Calculated properties

| compound | space group | method | result |
|---|---|---|---|
| Cs2TlWF6 | Fm-3m | r²SCAN+U | formation energy -2.66 eV/atom |
| La2YMgC | P4/mmm | r2SCAN | mean interband ε2 from 800 to 2500 nm 24 |